Simulation summary

α′-Ag3In in Pm-3m, Rh substituting for Ag, 1 in 24 | r²SCAN+rVV10 (remark: doubtful: the average over energy may be far from the value at the Fermi level itself, and can even change the other way) | electronic density of states near the Fermi level (within about 0.4 eV) 0.322 states/eV per atom
Zr5GaSn2 in I4/mcm, no. 140 | SevenNet-l3i5 (machine-learned potential) | lowest ω_opt(Γ) (< 0 if imaginary) 59.65 cm-1